DFT results

r²SCAN predicts that monoclinic Ag5Hf (space group C2/m, no. 12) has an average Bader charge of Hf of 1.66 e and an average Bader charge of Ag of -0.33 e.
r2SCAN+rVV10 predicts that Y5GaTe5 (space group C2/m) has an average Bader charge of Y of 1.75 e, an average Bader charge of Ga of -2.08 e and an average Bader charge of Te of -1.33 e.
r2SCAN+rVV10 gives orthorhombic Ba2GeSbSe5 (space group Cmc21, no. 36) an average Bader charge of Ba of 1.46 e, an average Bader charge of Ge of 0.79 e, an average Bader charge of Sb of 1.00 e and an average Bader charge of Se of -0.94 e.
r²SCAN predicts that monoclinic ZnNa2Si2O6 (space group C2/c, no. 15) has an average Bader charge of Na of 0.89 e, an average Bader charge of Zn of 1.34 e, an average Bader charge of Si of 3.32 e and an average Bader charge of O of -1.63 e.
r2SCAN+rVV10 gives trigonal Au2AgK3Cl9 (space group P-3m1, no. 164) an average Bader charge of K of 0.90 e, an average Bader charge of Ag of 0.75 e, an average Bader charge of Au of 0.73 e and an average Bader charge of Cl of -0.55 e.
r2SCAN+U+rVV10 gives hexagonal Cu3BrCl3 (space group P63/m, no. 176) an average Bader charge of Cu of 0.72 e, an average Bader charge of Br of -0.44 e and an average Bader charge of Cl of -0.57 e.
r²SCAN predicts that orthorhombic In4PdNiBa2 (space group Amm2, no. 38) has an average Bader charge of Ba of 1.21 e, an average Bader charge of Ni of -0.65 e, an average Bader charge of Pd of -0.97 e and an average Bader charge of In of -0.20 e.
r2SCAN+U predicts that trigonal SnCoNiF6 (space group P312, no. 149) has an average Bader charge of Ni of 1.49 e, an average Bader charge of Co of 1.54 e, an average Bader charge of Sn of 1.72 e and an average Bader charge of F of -0.79 e.
r²SCAN gives SrMgAgAl2 (space group Imm2) an average Bader charge of Sr of 1.36 e, an average Bader charge of Mg of 1.42 e, an average Bader charge of Ag of -1.79 e and an average Bader charge of Al of -0.49 e.
r²SCAN predicts that orthorhombic BiZr6Mg (space group Amm2, no. 38) has an average Bader charge of Mg of 1.38 e, an average Bader charge of Zr of 0.04 e and an average Bader charge of Bi of -1.60 e.
r²SCAN gives hexagonal zirconium (Zr) (space group P63/mmc, no. 194) an average Bader charge of Zr of 0.02 e.
r2SCAN+rVV10 predicts that rhombohedral CdHgTe2 (space group R3m, no. 160) has an average Bader charge of Hg of 0.18 e, an average Bader charge of Cd of 0.60 e and an average Bader charge of Te of -0.39 e.